formula & symmetry & method & index of refraction calculated with HSE06 & birefringence Δn calculated with HSE06 \\
\hline
ordered Ga$_{0.5}$Al$_{0.5}$N & P3m1, no. 156 & HSE06, on the structure from r2SCAN, of the electrons alone, at long wavelengths & 2.147 & 0.033 \\